Simulation summary

r2SCAN+U+rVV10 run on WCs2Br6 in No. 225 finished: computed direct gap E_g^dir = 1.63 eV, computed E_g (with SOC) = 1.51 eV
HSE06 run on Rb2NaCmBr6 in No. 225 finished: computed direct gap E_g^dir = 5.23 eV, computed E_g (with SOC) = 4.92 eV
HSE06 run on K2VF5·H2O in No. 15 finished: computed direct gap E_g^dir = 3.58 eV
HSE06 run on K2Cu2PaS4 in C2/m finished: computed direct gap E_g^dir = 1.60 eV